Q: What does r2SCAN meta-GGA give for La$_{3}$TlC (space group Pm$\bar{3}$m)?
A: The elastic shear modulus is 39.2 GPa, the E-modulus is 96.2 GPa, the ν is 0.23, the mass per unit volume is 7.29 g/cm^3, the hydrostatic bulk modulus is 59.1 GPa and the universal elastic anisotropy index is 0.01.

Q: What does r2SCAN meta-GGA give for Mg$_{3}$ZrIr$_{4}$ (space group P4/mmm)?
A: The elastic shear modulus is 87.5 GPa, the E-modulus is 225 GPa, the ν is 0.28, the mass per unit volume is 12.5 g/cm^3, the hydrostatic bulk modulus is 173 GPa and the universal elastic anisotropy index is 0.19.

Q: What does r2SCAN meta-GGA give for V$_{3}$Ga (space group Cmcm)?
A: The elastic shear modulus is 86.3 GPa, the E-modulus is 219 GPa, the ν is 0.27, the mass per unit volume is 6.80 g/cm^3, the hydrostatic bulk modulus is 158 GPa and the universal elastic anisotropy index is 0.28.
Measurements on V3Ga (A15 (Cr3Si type), Pm-3n) find a density of 6.6 g/cm³.

Task: estimate the r2SCAN meta-GGA result for ScPd$_{2}$Al$_{3}$ (space group P6/mmm).
Answer: elastic shear modulus 73.3 GPa, E-modulus 185 GPa, ν 0.26, mass per unit volume 5.65 g/cm^3, hydrostatic bulk modulus 127 GPa and universal elastic anisotropy index 0.11

Task: estimate the r2SCAN meta-GGA result for CaFeAl$_{11}$ (space group C2/m).
Answer: elastic shear modulus 44.4 GPa, E-modulus 113 GPa, ν 0.27, mass per unit volume 3.01 g/cm^3, hydrostatic bulk modulus 81.1 GPa and universal elastic anisotropy index 0.26

Q: What does r2SCAN meta-GGA give for Ta2MoSi6 (space group C222)?
A: The elastic shear modulus is 159 GPa, the E-modulus is 377 GPa, the ν is 0.19, the mass per unit volume is 8.23 g/cm^3, the hydrostatic bulk modulus is 201 GPa and the universal elastic anisotropy index is 0.05.

Task: estimate the r2SCAN+rVV10 result for Ba$_{3}$SrNi$_{2}$ (space group C2/m).
Answer: elastic shear modulus 7.7 GPa, E-modulus 19.1 GPa, ν 0.25, mass per unit volume 4.10 g/cm^3, hydrostatic bulk modulus 11.8 GPa and universal elastic anisotropy index 1.3

Task: estimate the r2SCAN+rVV10 result for AuCrTe$_{4}$ (space group P2/m).
Answer: elastic shear modulus 25.8 GPa, E-modulus 62.9 GPa, ν 0.22, mass per unit volume 7.59 g/cm^3, hydrostatic bulk modulus 35.0 GPa and universal elastic anisotropy index 1.1

Q: What does r2SCAN+U+rVV10 give for Rb$_{3}$Mn$_{2}$Cl$_{7}$ (space group I4/mmm)?
A: The elastic shear modulus is 12.8 GPa, the E-modulus is 33.4 GPa, the ν is 0.31, the mass per unit volume is 3.10 g/cm^3, the hydrostatic bulk modulus is 29.0 GPa and the universal elastic anisotropy index is 0.88.
Experiment gives Rb3Mn2Cl7 (I4/mmm) a density of 3.01 g/cm³ (Sr3Ti2O7 type, immersion).

Q: What does r2SCAN+rVV10 give for NaSmSe$_{2}$ (space group R$\bar{3}$m)?
A: The elastic shear modulus is 28.0 GPa, the E-modulus is 68.9 GPa, the ν is 0.23, the mass per unit volume is 5.26 g/cm^3, the hydrostatic bulk modulus is 41.4 GPa and the universal elastic anisotropy index is 0.42.

Q: What does r2SCAN+rVV10 give for Pb$_{3}$O$_{2}$I$_{2}$ (space group Pnma)?
A: The elastic shear modulus is 10.5 GPa, the E-modulus is 27.5 GPa, the ν is 0.31, the mass per unit volume is 7.57 g/cm^3, the hydrostatic bulk modulus is 22.3 GPa and the universal elastic anisotropy index is 1.5.

Q: What does r2SCAN meta-GGA give for YScPt$_{4}$Si$_{2}$ (space group Amm2)?
A: The elastic shear modulus is 74.4 GPa, the E-modulus is 196 GPa, the ν is 0.32, the mass per unit volume is 12.1 g/cm^3, the hydrostatic bulk modulus is 175 GPa and the universal elastic anisotropy index is 0.77.